First-principles data

| Formula | System | Method | Remark | Result |
|---|---|---|---|---|
| product complex of the gas-phase ligand exchange Pt(acac)2 + Al(CH3)2Cl → Pt(acac)Cl + Al(acac)(CH3)2 | singlet; acac: acetylacetonate | ωB97X-D3(BJ) | - | Al-O distance (bond that the reaction forms) 1.87 Å; Al-O Mayer bond order (bond that the reaction forms) 1.25 |
| amorphous In-Ga-O with In:Ga = 1:1 | O atom (bonded to 3 In and 1 Ga; to 3 In without the defect; 2.24 Å from the defect) at an O vacancy with one H 2.1 Å away (charge -1; as H on metal; the missing O was bonded to 2 In and 1 Ga; the metals nearest to the vacant site are Ga at 1.6 Å, In at 2.0 Å, In at 2.2 Å, In at 3.7 Å and Ga at 3.7 Å) | LAK on r2SCAN geometries | such values missed their lab check; a learned potential made the glass; it may ionize in a larger cell; metals trap two of the electrons, and in HSE06 such forms are almost never as stable as charge +1 | quadrupole coupling C_Q of ¹⁷O 2.43 MHz |
| amorphous In-Zn-O with In:Zn = 1:2 | Zn atom (bonded to 4 O; 3.68 Å from the defect) at an O vacancy with one H 2.9 Å away (charge -1; as H on metal; the missing O was bonded to 1 In and 3 Zn; the metals nearest to the vacant site are Zn at 1.5 Å, Zn at 1.6 Å, Zn at 1.9 Å, In at 2.7 Å and In at 2.9 Å) | r²SCAN | such values missed their lab check; a learned potential made the glass; metals trap two of the electrons, and in HSE06 such forms are almost never as stable as charge +1; the sign means little, as η is near 1 | quadrupole coupling C_Q of ⁶⁷Zn -16.9 MHz; field-gradient asymmetry η 0.97 |
| As vacancy near the interface of Al0.25Ga0.75As strained in-plane to the GaAs(001) lattice | depth in Al0.25Ga0.75As = 7.8 Å relative to interface 2, first-shell neighbours 1×Al, 3×Ga | HSE | one site in one model; this method missed its lab check | effective correlation energy U (charge +2) -0.33 eV; effective correlation energy U (charge +1) 0.98 eV; effective correlation energy U (charge 0) -0.05 eV |